## Sc4ZrRu5 (P4/mmm), (110) surface, 4.5 Å film
r2SCAN+SOC results
D(E) averaged from about 0.2 eV below to about 0.2 eV above EF: 0.936 states/eV per atom

## TiO (P-62m), Ta substituting for Ti (6-fold site), 1 in 18
DFT (PBEsol) results
substitution energy E_sub: 2.5 eV

## zinc blende BeTe, Si dopant on a Te site (Si_Te), 1 out of 27
SOGGA11-X results
calculated largest gap near EF: 1.875 eV
maximum atom-resolved spin moment: 0.351 μ_B
experiment: undoped BeTe (F-43m): band gap 2.8 eV

## TiFe2Al (P4/mmm), neutral vacancy on the Fe sublattice (V_Fe), 32-atom simulation cell, with respect to the elemental phases
PET-OMat-S (machine-learned potential) results
defect formation energy: 1.5 eV

## Ti4TaAl5 (P4/mmm)
EAM (force field) results
remark: doubtful: it relaxed to a cell whose proportions differ from the given one's by over 8%
C11: 167.0 GPa
C12: 38.32 GPa
C13: 61.00 GPa
C33: 84.59 GPa
C44: 27.07 GPa

## Cu3Zn (P6_3/mmc), (10-10) surface plane, d_slab = 8.8 Å
PET-MAD-S 1.6 (machine-learned potential) results
specific surface energy: 1.4 J m⁻²

## Fe4CoNi3 (I4/mmm), Pt dopant on a Ni site (Pt_Ni) (next to 2 Co, 8 Fe and 2 Ni), 1 out of 12
DFT (PBEsol) results
D(E) averaged from about 0.4 eV below to about 0.4 eV above EF: 1.044 states/eV per atom
spin polarisation of the electronic states near the Fermi level: -19.55 %
total spin moment per cell: 53.68 μ_B
maximum atom-resolved spin moment: 2.584 μ_B

## In2TeSe, neutral Te on the Se site (Te_Se) in a sheet, supercell size: 36 atoms
HSE12s results
remark: doubtful
electron affinity (EA): 4.2 eV